Calculated properties

According to PBEsol, monoclinic ordered In$_{0.25}$Al$_{0.75}$BAs$_{2}$ (space group Cm) has a near-Fermi-level density of states (DOS, window half-width ≈ 0.4 eV) of 0.111 states/eV per atom.
According to PET-MAD-S 1.6 (machine-learned potential), Si substituting for Sb in Ti2Ni9Sb (space group P4/mmm) (1 in 4) has a substitution energy E$_{sub}$ of -1.19 eV.
According to r2SCAN, orthorhombic NiVO$_{4}$ (space group Imma) has a theoretical width of the largest electronic gap close to E$_{F}$ of 0.377 eV and a theoretical energy gap between occupied and unoccupied states of 0.377 eV.
At the PBEsol level, a neutral B interstitial defect in Ba2TiMoO6 (space group I4/mmm) (30-atom simulation cell, with respect to the elemental phases) shows a formation energy of 6.29 eV.
At the rVV10 level, a sheet of In2TeSe (space group Cm) (4 layers) (remark: doubtful) shows an ionization potential of 5.35 eV.
According to rVV10, a 2D sheet of orthorhombic ordered W$_{0.5}$Mo$_{0.5}$S$_{0.5}$Se$_{1.5}$ (space group Pmc2$_{1}$) (layer number N = 1) has a formation energy per atom of -0.54 eV atom⁻¹.
According to r2SCAN+D3(BJ)+SOC, tetragonal Ca$_{3}$La$_{4}$(1 0 1) surface (space group I4/mmm) (7.4 Å thick film) has a work function Φ of 2.83 eV.
According to r2SCAN+D4+SOC, triclinic ordered GaP$_{0.75}$Sb$_{0.25}$ (space group P1) has a theoretical width of the largest electronic gap close to E$_{F}$ of 0.682 eV and a theoretical energy gap between occupied and unoccupied states of 0.682 eV.
According to HSE06, the (101) surface of SrCa2Zn3 (space group P4/mmm) (10.5 Å film) has a work function Φ of 2.89 eV.
At the PET-OMat-S (machine-learned potential) level, monoclinic FeTeS (space group P2/m) shows a volume per atom of 18.2 A^3/atom.
According to HISS, trigonal FeCo$_{3}$Ni$_{2}$ (space group P3m1) has a magnetic moment of 1.76 μB/atom.
At the PBEsol+D3(BJ) level, monoclinic SbSeCl (space group P2$_{1}$/m) shows a directional harmonic mean hole mass ⟨1/m$_{h}$*⟩⁻¹ of 0.876 m₀.
According to HSEsol, tetragonal Y$_{2}$PtAg(1 1 0) surface (space group P4/mmm) (7.4 Å thick film) (remark: doubtful: it includes the strain energy of another functional's geometry) has an E$_{surf}$ of 1.13 J/m2.
At the r2SCAN+rVV10+SOC level, Cu at the Au position in cubic TiAu$_{2}$Al (space group Fm$\bar{3}$m) (1 in every 16 substituted) shows a substitution energy E$_{sub}$ of 0.34 eV.
According to PBEsol, Ni at the Cu position in hexagonal BaCuSn (space group P$\bar{6}$m2) (1 in every 8 substituted) has a substitution energy E$_{sub}$ of 0.20 eV.
According to r2SCAN, a (101) film of Sr3Co2O4Cl2 (about 8 Å thick) (remark: doubtful) has a work function Φ of 3.68 eV.